CH5PO3N2 (P-1, triclinic) by HSE06+D3 -> computed energy band gap 5.93 eV
O6SbTaTi (Cc, monoclinic) by the study of doping limits (r²SCAN, against HSE06's band edges) -> p-type doping limit above the VBM 2.02 eV, n-type Fermi-level limit below EC 1.12 eV
Au2O4Sr (I4_1/a, tetragonal), Mn(Sr) defect by r²SCAN, against HSE06's band edges -> donor ionization energy 2.25 eV, deepest defect level measured from the nearest band edge 1.01 eV
Cu2S2SnTe (Imm2, orthorhombic) by hybrid DFT (HSE06) -> computed energy band gap 0.82 eV
Ge3Ti4V (P-31m, trigonal) by DFT (PBEsol) -> net magnetic moment μ 0.00 Bohr magnetons per atom
(001) Cu2S3SeSiZn surface (Cm, monoclinic) by DFT (r2SCAN) (remark: may be polar) -> surface energy 1.17 J m-2
Zr(HPO4)2 (I41cd) by hybrid DFT (HSE06) -> computed energy band gap 6.42 eV
Fe14MnSi (Cmmm, orthorhombic), Cl(i) defect by DFT (r2SCAN) -> binding energy of an extra chlorine atom to the host lattice -3.65 eV, effective volume of one added chlorine atom 22.6 Å³, change in total cell magnetisation on addition of one chlorine atom 1.69 Bohr magnetons
InS3Sm (Pmc2_1, orthorhombic) by DFT (r2SCAN) -> bulk modulus K 74 GPa
orthorhombic perovskite CaCrO3 by DFT (r2SCAN) -> net magnetic moment μ 0.00 Bohr magnetons per atom
Au5Pd7 (P-4m2, tetragonal) by DFT (r2SCAN) -> bulk modulus K 172 GPa
(131) CuHf4Pd surface (Cmmm, orthorhombic) by DFT (r2SCAN) -> WF 4.03 eV